a dielectric-dependent hybrid + SOC gives β-Al0.5In0.25Ga1.25O3/β-Al1.5In0.25Ga0.25O3 on β-Al0.5In0.25Ga1.25O3(010) a conduction-band offset (second layer minus the first layer) of 0.720 eV, a theoretical band gap of the first layer of 5.135 eV and a theoretical band gap of the second layer of 6.124 eV.
HSE06 + SOC predicts that the interface of germanium with AlP1−xSbx (x = 0.3125), coherently strained to (110)-oriented Ge (remark: this method failed a lab check: barrier for electrons) has a conduction-band offset (second layer minus the first layer) of -0.182 eV.
HSE06 + SOC predicts that Al0.875Ga0.125As0.9375P0.0625/GaAs on GaAs(001) has a conduction-band offset (second layer minus the first layer) of -0.132 eV, a valence-band offset (first layer minus the second layer) of -0.546 eV, a theoretical band gap of the first layer of 1.982 eV and a theoretical band gap of the second layer of 1.304 eV.
HSE06 + SOC predicts that the interface of MgSe1−xTex (x = 0.0625) with CdS1−xTex (x = 0.375), coherently strained to (110)-oriented MgSe0.9375Te0.0625 has a conduction-band offset (second layer minus the first layer) of -1.030 eV, a valence-band offset (first layer minus the second layer) of -0.896 eV, a theoretical band gap of the first layer of 3.204 eV and a theoretical band gap of the second layer of 1.278 eV.
HSE06 + SOC predicts that the interface of cadmium sulfide with HgxZn1−xSe (x = 0.4375), coherently strained to (001)-oriented InP has a conduction-band offset (second layer minus the first layer) of -0.327 eV, a valence-band offset (first layer minus the second layer) of -0.779 eV, a theoretical band gap of the first layer of 2.092 eV and a theoretical band gap of the second layer of 0.986 eV.
HSE06 + SOC predicts that the interface of InxGa1−xAs (x = 0.75) with In0.8125Ga0.1875As0.125P0.875, coherently strained to (001)-oriented InP has a conduction-band offset (second layer minus the first layer) of 0.416 eV, a valence-band offset (first layer minus the second layer) of 0.395 eV, a theoretical band gap of the first layer of 0.448 eV and a theoretical band gap of the second layer of 1.259 eV.
a dielectric-dependent hybrid + SOC predicts that β-AlIn0.25Ga0.75O3/β-Al1.25In0.25Ga0.5O3 on β-Ga2O3(001) has a conduction-band offset (second layer minus the first layer) of 0.130 eV, a theoretical band gap of the first layer of 5.706 eV and a theoretical band gap of the second layer of 5.923 eV.
HSE06 + SOC predicts that the interface of GaAs0.4375P0.0625Sb0.5 with In0.6875Ga0.3125P0.5625Sb0.4375, coherently strained to (110)-oriented InP has a conduction-band offset (second layer minus the first layer) of -0.041 eV, a valence-band offset (first layer minus the second layer) of 0.007 eV, a theoretical band gap of the first layer of 0.758 eV and a theoretical band gap of the second layer of 0.723 eV.
HSE06 + SOC gives the interface of AlxGa1−xSb (x = 0.625) with gallium antimonide, coherently strained to (110)-oriented GaSb a conduction-band offset (second layer minus the first layer) of -0.409 eV, a valence-band offset (first layer minus the second layer) of -0.259 eV, a theoretical band gap of the first layer of 1.261 eV and a theoretical band gap of the second layer of 0.593 eV.
HSE06 + SOC predicts that the interface of InxGa1−xN (x = 0.125) with InxAl1−xN (x = 0.125), coherently strained to (0001)-oriented GaN has a conduction-band offset (second layer minus the first layer) of 0.987 eV, a theoretical band gap of the first layer of 2.746 eV and a theoretical band gap of the second layer of 4.338 eV.
HSE06 + SOC gives the interface of Zn0.4375Cd0.125Mg0.4375S0.6875Te0.3125 with Zn0.4375Cd0.0625Mg0.5S0.25Se0.5Te0.25, coherently strained to (110)-oriented InP a conduction-band offset (second layer minus the first layer) of 0.033 eV, a valence-band offset (first layer minus the second layer) of 0.062 eV, a theoretical band gap of the first layer of 2.236 eV and a theoretical band gap of the second layer of 2.331 eV.
a dielectric-dependent hybrid + SOC gives the interface of barium stannate with SrxPb1−xTiO3 (x = 0.5), coherently strained to (001)-oriented NdScO3 (remark: this method failed a lab check: barrier for electrons) a conduction-band offset (second layer minus the first layer) of 0.532 eV.